Q: What does SCAN+rVV10 give for a neutral Au-on-Zr antisite (13-fold site) in Zr6AuSn2 (P31m) (27-atom cell)?
A: The density of states within about 0.4 eV of the Fermi level is 0.902 states/eV per atom.

Task: estimate the r2SCAN+SOC result for Ti(Nb)[0] in Ti₃TaNb₂Ru₆ (No. 164) (pure-element reservoirs, 36-atom supercell).
Answer: formation energy -1.3 eV

Q: What does PET-OMat-S (machine-learned potential) give for the (010) surface of Ca₂Pt₂Cd (No. 71) (5.8 Å thin film)?
A: The surface energy is 0.9 J/m2.

Task: estimate the MS-B86bl result for the (001) surface of Ni₄AgS₈ (No. 216) (14.4 Å thin film) (remark: doubtful: it includes the strain energy of another functional's geometry).
Answer: surface energy 0.2 J/m2

Task: estimate the r²SCAN result for the (110) surface of Y₃Cu₄Zn₂ (No. 12) (3.9 Å thin film).
Answer: surface energy 1.4 J/m2

Task: estimate the r²SCAN result for Bi substituting for Si (next to 2 Co, 2 Ni and 1 Si) in Hf2CoNi3Si4 (P-4m2) (25% Bi).
Answer: density of states within about 0.4 eV of the Fermi level 0.489 states/eV per atom, spin polarisation near the Fermi level -5.83 %, net spin moment of the cell 1.164 μB and largest spin moment on one atom 1.090 μB

Q: What does r²SCAN give for Fe4PtPd2Ni3 (P4mm)?
A: The lattice constant a is 2.648 Å, the lattice constant c is 18.00 Å, the density is 10.62 g/cm³, the mean distance to the nearest neighbour is 2.542 Å and the shortest distance between two atoms is 2.474 Å.

Task: estimate the DFT-LDA result for MgPb₂HgSe₄ (No. 121).
Answer: volume 32 Å³/atom

Q: What does r²SCAN give for the (11-20) surface of Y₂ScN₃ (No. 164) (10.0 Å thin film)?
A: The computed smallest direct gap is 1.133 eV.

Task: estimate the SG4 result for Hᵢ[0] in Pt₄Au₅ (No. 139) (27-site supercell, μ_Pt at the Pt-rich limit) (remark: doubtful: it includes the strain energy of another functional's geometry).
Answer: formation energy 0.0 eV

Q: What does HSE give for the (100) surface of HgS (No. 59) (4.2 Å thin film)?
A: The ionization energy is 6.4 eV.
In the lab, HgS (phase not stated) shows an ionisation energy of 5.9 eV (photoelectric threshold).

Task: estimate the GGA-PBEsol result for Ag(Ni) (next to 3 Ge, 3 Ni, 1 Pt and 3 Si) in Pt₃Ni₅Ge₃Si₅ (No. 8) (substituted fraction x = 1/10).
Answer: substitution energy 2.1 eV